DFT results

Ga5FeTa in P4/mmm, no. 123 ((001) in-plane biaxial strain of -0.75%) was studied in r2SCAN (remark: doubtful: the k-mesh, or the interpolation on it, may be too coarse), where its density of states within about 0.2 eV of the Fermi level equals 0.445 states/eV per atom.
Within MS2, TaCoNiPt in F-43m is found to have a density of states within about 0.2 eV of the Fermi level of 0.594 states/eV per atom and a mean Fermi velocity of 3.071 10⁵ m/s.
GaRhLi2 in F-43m, no. 216 ((001) in-plane biaxial strain of +1.2%) was studied in PBEsol, where its density of states within about 0.2 eV of the Fermi level equals 0.334 states/eV per atom, its mean Fermi velocity equals 7.643 10⁵ m/s, its energy relative to the unstrained cell equals 1.266 meV/atom and its mean in-plane stress, positive in tension equals 1.245 GPa.
Within LDA, VZrPbSrO6 in F-43m, no. 216 is found to have a density of states within about 0.2 eV of the Fermi level of 0.371 states/eV per atom, a spin polarisation near the Fermi level of 68.73 % and a largest spin moment on one atom of 0.817 μB.
V5MoSi2 in P-4m2 was studied in PBEsol, where its density of states within about 0.2 eV of the Fermi level equals 1.236 states/eV per atom.
HgNi4Hf in F-43m, no. 216 was studied in r2SCAN, where its density of states within about 0.2 eV of the Fermi level equals 0.669 states/eV per atom, its shear modulus (Hill average) equals 82.90 GPa, its Young's modulus (Hill average) equals 217.6 GPa, its elastic constant C11 equals 284.4 GPa, its elastic constant C12 equals 147.6 GPa and its elastic constant C44 equals 94.25 GPa.
Fe4PtPd in F-43m (spins parallel) was studied in WC, where its density of states within about 0.2 eV of the Fermi level equals 0.783 states/eV per atom and its largest spin moment on one atom equals 2.365 μB.
Mn3N in P6_322, no. 182 was studied in r2SCAN, where its density of states within about 0.2 eV of the Fermi level equals 0.365 states/eV per atom, its spin polarisation near the Fermi level equals 15.85 % and its largest spin moment on one atom equals 3.113 μB.
Within r2SCAN, beta-Pu2O3 (uniaxial [11-20] strain of +3.6%) (remark: doubtful) is found to have a density of states within about 0.2 eV of the Fermi level of 0.821 states/eV per atom and a spin polarisation near the Fermi level of 100 %.
Within BEEF-vdW, AlIn2AsSb2 in F222, no. 22 (uniaxial [001] strain of +3%) is found to have a density of states within about 0.2 eV of the Fermi level of 0.417 states/eV per atom.
Within GFN1-xTB (tight binding), Ti3S4SeTe in P3m1 (at 8 GPa) is found to have a density of states within about 0.2 eV of the Fermi level of 1.517 states/eV per atom.
Within r2SCAN+SOC, Cr2LaSi2 in I4/mmm, no. 139 (remark: not the ground state) is found to have a density of states within about 0.2 eV of the Fermi level of 0.511 states/eV per atom, a largest spin moment on one atom of 2.851 μB and a largest orbital moment on one atom, in size of 0.019 μB.
Ga2Ti4S in C2/m, no. 12 (at the lattice parameters of Zr4Ga2S) was studied in PBEsol, where its density of states within about 0.2 eV of the Fermi level equals 1.003 states/eV per atom.
Sn4Au3CuEu2 in C222, no. 21 was studied in PBEsol, where its density of states within about 0.2 eV of the Fermi level equals 1.238 states/eV per atom, its spin polarisation near the Fermi level equals 72.85 % and its largest spin moment on one atom equals 6.559 μB.
AuHf4C2As in P-6m2, no. 187 was studied in PBEsol, where its density of states within about 0.2 eV of the Fermi level equals 0.471 states/eV per atom.
Within HSE06, Ga5Fe2Ba in Immm, no. 71 is found to have a density of states within about 0.2 eV of the Fermi level of 0.324 states/eV per atom, a spin polarisation near the Fermi level of -12.90 % and a largest spin moment on one atom of 2.914 μB.
Al5TaTi4 in P4/mmm, no. 123 was studied in PBEsol, where its density of states within about 0.2 eV of the Fermi level equals 0.807 states/eV per atom.
Within r2SCAN, Pd2Co in Immm, no. 71 (+2.25% equibiaxial strain in (001), other strain components zero) is found to have a density of states within about 0.2 eV of the Fermi level of 0.608 states/eV per atom, a mean Fermi velocity of 4.948 10⁵ m/s, a spin polarisation near the Fermi level of -58.25 %, a largest spin moment on one atom of 2.284 μB, an energy relative to the unstrained cell of 16.23 meV/atom and a mean in-plane stress, positive in tension of 7.912 GPa.
Within LDA, Ag7Zn in Fm-3m, no. 225 is found to have a density of states within about 0.2 eV of the Fermi level of 0.287 states/eV per atom.
NiTi2ZrSi4 in Pm, no. 6 (-3.6% equibiaxial strain in (001), other strain components zero) was studied in PBEsol, where its density of states within about 0.2 eV of the Fermi level equals 0.529 states/eV per atom, its energy relative to the unstrained cell equals 51.05 meV/atom and its mean in-plane stress, positive in tension equals -16.17 GPa.
Al4GaY2Si in Amm2, no. 38 was studied in PBEsol, where its density of states within about 0.2 eV of the Fermi level equals 0.231 states/eV per atom.
Within PBEsol, NiLuSi in I4_1md, no. 109 (at the lattice parameters of CeNiSi) is found to have a density of states within about 0.2 eV of the Fermi level of 0.674 states/eV per atom, a shear modulus (Hill average) of 41.07 GPa, a Young's modulus (Hill average) of 106.3 GPa, an elastic constant C11 of 127.6 GPa, an elastic constant C12 of 52.15 GPa and an elastic constant C13 of 68.26 GPa.
Cr2B in I4/mcm, no. 140 (uniaxial [001] strain of +2%, laterally clamped) was studied in r2SCAN, where its density of states within about 0.2 eV of the Fermi level equals 0.759 states/eV per atom, its energy relative to the unstrained cell equals 5.791 meV/atom and its uniaxial stress, positive in tension equals 9.904 GPa.
Within MS2, AlPdSr2 in R3m, no. 160 is found to have a density of states within about 0.2 eV of the Fermi level of 0.822 states/eV per atom and a mean Fermi velocity of 4.120 10⁵ m/s.